Calculated properties

Cu2RbS4V (Ama2, No. 40), +6.75% shear, axes [100] and [010]
functional: HSE06
mean distance to the nearest neighbour: 2.356 Å
shortest distance from Rb to its first shell of neighbours: 3.461 Å

CuPd2 (I4/mmm, No. 139), at the lattice parameters of PtPd2
functional: r2SCAN
mean distance to the nearest neighbour: 2.713 Å
mean distance from the Cu site to its 12 nearest neighbours: 2.732 Å